First-principles data

According to transition-state theory on optB88-vdW//r2SCAN+rVV10, HfCl4 adsorbed on a full inhibitor layer of trimethoxy(propyl)silane (bound by Si(nPr)(OMe)3 → SiC5H13O2* + CH3O*; 1.3 per nm²), less one molecule per cell, on clean (001) surface of C54-type TiSi$_{2}$ (1.57 nm² periodic slab model) (remark: not checked against measurements; the slab has a lower form; with estimated vibrations) has a Arrhenius activation energy of molecular desorption (250 °C) of 3.63 eV, a log10 of the rate constant of molecular desorption in s⁻¹ (150 °C) of -25.6, a log10 of the rate constant of molecular desorption in s⁻¹ (250 °C) of -17.3 and a log10 of the rate constant of molecular desorption in s⁻¹ (350 °C) of -11.7.